Computed values

At the PBEsol level, Pb substituting for In in InGaTe2 (R-3m) (1 in 13) shows a substitution energy of 0.1 eV.
At the LDA level, a gallium-for-silicon substitution (site 2 of 2) in WSiC2 (P3m1) (1 in 8) (remark: doubtful: it includes the strain energy of another functional's geometry) shows a substitution energy of 1.6 eV.
At the PBEsol level, Cd substituting for In (site 3 of 3) in In3AlPAs3 (P3m1) (1 in 12) shows a substitution energy of 0.7 eV.
At the PBE+D3(BJ) level, Al substituting for Ga in In3GaSe2S2 (P3m1) (under -3% of biaxial strain in the (0001) plane, 1 in 4) (remark: doubtful) shows a substitution energy of -0.2 eV.
According to LDA, a zinc-for-gallium substitution (site 2 of 3) in ordered In0.25Ga0.75Se (P3m1) (1 in 12) (remark: doubtful: it includes the strain energy of another functional's geometry) has a substitution energy of 0.5 eV.
According to rev-vdW-DF2, an antimony-for-tin substitution (site 1 of 2) in ordered Sn0.2Si0.3Ge0.5 (Cm) (1 in 6) (remark: doubtful: it includes the strain energy of another functional's geometry) has a substitution energy of 0.3 eV.
At the r2SCAN level, an indium-for-silicon substitution in B20 cobalt monosilicide (1 in 16) (remark: doubtful: it includes the strain energy of another functional's geometry) shows a substitution energy of 2.7 eV.
According to rVV10, a titanium-for-zirconium substitution (site 1 of 2) in HfZr2S2Se2Te2 (C2) (1 in 6) has a substitution energy of 0.8 eV.
At the LDA level, Si substituting for Ge in Ge3C5 (P-43m) (1 in 24) (remark: doubtful: it includes the strain energy of another functional's geometry) shows a substitution energy of -1.4 eV.
According to PBE, Zn substituting for Co (site 2 of 2) in Co3NiSi8 (Pmmm) (1 in 6) (remark: doubtful: it includes the strain energy of another functional's geometry) has a substitution energy of 2.7 eV.
At the r2SCAN level, a tin-for-gallium substitution in β-InGaO3 (1 in 6) (remark: doubtful: it includes the strain energy of another functional's geometry) shows a substitution energy of 2.4 eV.
At the PET-OMat-S (machine-learned potential) level, an arsenic-for-sulfur substitution (site 2 of 5) in Sn3S5Se (P3m1) (1 in 20) (remark: doubtful: it includes the strain energy of another functional's geometry) shows a substitution energy of 1.7 eV.